First-principles data

Calculations on an O atom (bonded to 1 In and 3 Zn at 1.98 to 2.06 Å) in amorphous InGaZnO4 cooled from the melt at 3 K/ps (sample 2, generated by quenching, no defect introduced) with DFT (r2SCAN) (remark: such values missed their lab check; a learned potential made the glass) yield a ¹⁷O C_Q of -2.71 MHz and an asymmetry parameter of the nuclear quadrupole interaction of 0.70.